{"compound": "a-SiO2/β-Ga2O3(-201)", "system": "Si atom (bonded to 4 O at 1.61 to 1.73 Å; 2.9 Å from the defect's centre; 0.3 Å into the amorphous SiO2 from the interface) at an O vacancy (charge +2; 1.3 Å into the amorphous SiO2 from the interface) in a stack", "method": "HSE06", "remark": "one small model of the interface; includes a wider rearrangement of the stack; atoms move off their sites", "intrinsic-atomic-orbital (IAO) charge of Si (ground state) [e]": 1.81}
{"compound": "gaseous MnCp(CO)2(PF3)", "system": "name: dicarbonyl(cyclopentadienyl)(trifluorophosphine)manganese", "method": "ωB97X-D3(BJ)", "Cp-Mn-P angle [degrees]": 123}
{"compound": "rhombohedral Bi2Se3", "system": "Mo_Bi, in the growth that favours it most, with chemical potentials relative to the elements of -0.8 eV for Mo and 0 eV for Bi", "method": "r²SCAN+rVV10 with HSE06 band edges", "remark": "not checked against measurements", "formation energy with Fermi level at valence band top (charge +3) [eV]": 0.90, "formation energy with Fermi level at valence band top (charge +2) [eV]": 0.99, "formation energy with Fermi level at valence band top (charge +1) [eV]": 1.09, "formation energy with Fermi level at valence band top (charge 0) [eV]": 1.31, "formation energy with Fermi level in mid gap [eV]": 1.31}
{"compound": "β-Si3N4(0001) with surface densities of 6.0 nm⁻² for NH2 and 6.0 nm⁻² for NH", "system": "band of the Si-N stretch of NH bonded to Mo and Si (mixed with the Si-N stretch of NH2 bonded to Si; Mo-N stretch of NH bonded to Mo and Si; one mode per cell) at the reacting site after the step N-H* + Mo(NtBu)2(NMe2)2 → N-Mo(NtBu)2(NMe2)* + HNMe2, 1.5 nm² cell", "method": "PBEsol", "remark": "such values missed their lab check in r2SCAN+rVV10; the product may have lower forms", "harmonic wavenumber [cm-1]": 864}
{"compound": "free-standing (011) slab of polar orthorhombic (Pca21) Hf0.5Zr0.5O2 with 8 cation layers", "system": "polar axis c, Hf and Zr in alternate planes, with 2 × (F⁻ added on the positive face and O replaced by F on the negative face) per 37 Å² cell", "method": "one-shot HSE06 on r²SCAN+rVV10 orbitals and geometries", "remark": "not checked against measurements", "energy of the crystal that it was cut from relative to the bulk monoclinic (P21/c) phase [meV per cation]": 66.1}
{"compound": "reaction cyclo[CH2CH2CHCHCH2CHCHCH]* → cyclo[CH2CHCHCH2CHCHCHCH]* + H* on Al/Cu-terminated θ-CuAl2(101)", "method": "RPBE//rev-vdW-DF2", "activation barrier from the adsorbed reactant [eV]": 1.17}
{"compound": "a-Si2N2O with 1.7 NH2/nm², 3.4 OH/nm² and 3.4 NH/nm²", "system": "surface N atom (bonded to 2 Si; 3.6 Å below the adsorbate-free surface's top heavy atom) beside reacted RuO4 (turned into H2NO4Ru (with NH2 from the slab, on Si)), coverage 0.85 per nm²", "method": "r²SCAN+rVV10", "remark": "one small patch, and a learned potential made the glass; the surface is metastable, as it has a lower form; other products may be lower", "shortest bond length N-Si [Å]": 1.73, "longest bond length N-Si [Å]": 1.74}
{"compound": "nitrogen on the silicon site near the Si3N4/silicon(001) interface", "system": "9.0 Å into the Si from interface 2", "method": "TASK", "remark": "one site in one model; the same calculation in HSE06 missed its lab check", "transition level above valence band of Si (0/-1) [eV]": 0.74}